With PET-OMAD-S (machine-learned potential), we obtain for rock-salt TlBr [Fm-3m] (uniaxial [001] strain of +1.2%) an energy difference ΔE with respect to the unstrained lattice of 0.717 meV atom⁻¹ and a uniaxial stress (tension positive) of 0.520 GPa.

Calculations on CaZn2O3 [P3m1] with PBE yield a volume of 14.2 A^3/atom.

Calculations on rhombohedral Ga2Sc5N7 [R-3m] with r²SCAN (remark: doubtful: it includes the strain energy of another functional's geometry) yield a formation enthalpy of -1.62 eV per atom.

Calculations on B1 InAs with PBE yield a compression modulus of 61 GPa. In experiments on it, the bulk modulus is 40.6 GPa (6-coordinate, high-pressure phase).

Calculations on monoclinic Na4SiGeO6 [Cm] (at 9 gigapascals) with PBEsol+D3(BJ)-ATM yield a calculated bandgap energy of 3.89 eV.

With PBE, we obtain for tetragonal BiY2O2 [I4/mmm] (+1.5% (001) biaxial strain) a volume of 20.9 A^3/atom.

Calculations on W2GeSiO8 [Pmmm] with rev-vdW-DF2 yield a mean density of states in a window of roughly ±0.4 eV centred on EF of 0.316 states/eV per atom.

With PBE, we obtain for tetragonal Al2YLaO6 [I-42m] (uniaxial [100] strain of -0.8%) a calculated bandgap energy of 3.63 eV.

With vdW-DF-cx, we obtain for monoclinic VTaTiSi6 [P2] (uniaxial [010] strain of +2%) a mean density of states in a window of roughly ±0.2 eV centred on EF of 0.311 states/eV per atom.

Calculations on trigonal Pb3SeTe2 [P-3m1] (at 1 gigapascals) with GFN1-xTB (tight binding) yield a volume of 28.3 A^3/atom.

With PBE, we obtain for orthorhombic Pt2GeSi [Pmma] (+3% (001) biaxial strain) a mean density of states in a window of roughly ±0.2 eV centred on EF of 0.200 states/eV per atom, an energy difference ΔE with respect to the unstrained lattice of 19.34 meV atom⁻¹ and a mean in-plane stress (negative in compression) of 6.573 GPa.

With MACE-MPA-0 (machine-learned potential), we obtain for triclinic ZnCd2CaO4 [P1] a Voigt–Reuss–Hill shear modulus of 20.31 GPa, an aggregate Young's modulus Y (VRH) of 56.44 GPa, a Γ-point frequency of the computational cell's topmost phonon branch of 478.4 cm^-1 and a total energy minus that of the Pm configuration in which 46% of pairs are unlike of 3.160 meV atom⁻¹.